We ran DFT-HSE06 on an adatom of Co on free-standing monolayer 1T-HfS2 (remark: depends on the cell's size; a hybrid suits the metal reservoir poorly; not checked against measurements) and found that its charge-neutral formation energy, hcp Co reference is 0.88 eV.
We ran r2SCAN+rVV10 on an adatom of Ti on free-standing monolayer TiS3 (remark: depends on the cell's size; the same atoms are lower as another defect; not checked against measurements) and found that its charge-neutral formation energy, hcp Ti reference is -0.75 eV, its formation energy at q = 0 under titanium-rich conditions is -0.75 eV and its formation energy at q = 0 under sulfur-rich conditions is 3.72 eV.
When Ru substitution at Mo paired with a neighbouring H adatom, free-standing 2D 2H-MoS₂ is calculated with r2SCAN+rVV10 (remark: a lower bound, as the guest's own compounds aren't counted; not checked against measurements), the energy of formation of the charge-neutral defect in molybdenum-rich conditions, using hcp Ru as the Ru source and H₂ gas as the H source is 3.21 eV and the energy of formation of the charge-neutral defect in sulfur-rich conditions, using hcp Ru as the Ru source and H₂ gas as the H source is 0.44 eV.
When an adatom of H on free-standing monolayer BiOCl is calculated with DFT-HSE06 (remark: the same atoms are lower as another defect; not checked against measurements), the E^f[D^0] with H₂(g) as the reservoir is 2.26 eV.
We ran DFT-HSE06 on Sn on W's site beside an adatom of H in free-standing monolayer 2H-WS2 (remark: the same atoms are lower as another defect; not checked against measurements) and found that its formation energy when neutral (from α-Sn, H2 gas and bcc W) is 5.89 eV.
We ran rev-vdW-DF2 on an Ni-for-Pt substitution with an adjacent Se vacancy in isolated monolayer 1T-PtSe₂ (remark: depends on the cell's size; not checked against measurements) and found that its formation energy when neutral (from fcc Ni, fcc Pt and solid Se) is 2.09 eV.
When the Pt adatom on free-standing penta-PdSe₂ monolayer is calculated with r2SCAN+rVV10 (remark: the same atoms are lower as another defect; depends on the cell's size; not checked against measurements), the E_f(q = 0), μ_Pt = μ(fcc Pt) is 1.94 eV.
When Ta_W in free-standing monolayer 2H-WSe₂ under 4% biaxial tensile strain is calculated with rev-vdW-DF2 (remark: a lower bound, as the guest's own compounds aren't counted; not checked against measurements), the defect formation energy in the neutral charge state, W-rich limit, bulk bcc Ta as the Ta reservoir is -0.90 eV and the defect formation energy in the neutral charge state, Se-rich limit, bulk bcc Ta as the Ta reservoir is -2.25 eV.
When two adjacent substitutional N atoms on Te sites within the same Te layer of suspended single-layer 2H-MoTe₂ is calculated with rev-vdW-DF2 (remark: a lower bound, as the guest's own compounds aren't counted; not checked against measurements), the neutral-state formation energy, Mo-rich, relative to N₂ gas for N is 0.61 eV and the neutral-state formation energy, Te-rich, relative to N₂ gas for N is 1.14 eV.
When S on As's site in free-standing monolayer arsenene (buckled honeycomb) is calculated with DFT-HSE06 (remark: not checked against measurements), the neutral formation energy from α-S and solid As is 0.75 eV and the E_form,0 with μ_As from the monolayer and the others from the elements is 0.72 eV.
When substitutional point defect Mo_N in an unsupported h-BN monolayer is calculated with rev-vdW-DF2 (remark: depends on the cell's size; a lower bound, as the guest's own compounds aren't counted; not checked against measurements), the defect formation energy in the neutral charge state, B-rich limit, bulk bcc Mo as the Mo reservoir is 7.73 eV and the defect formation energy in the neutral charge state, N-rich limit, bulk bcc Mo as the Mo reservoir is 10.28 eV.
When Ru on Se's site in free-standing monolayer 2H-MoSe2 is calculated with DFT-HSE06 (remark: a hybrid suits the metal reservoir poorly; not checked against measurements), the charge-neutral formation energy with chemical potentials from hcp Ru and solid Se is 4.10 eV.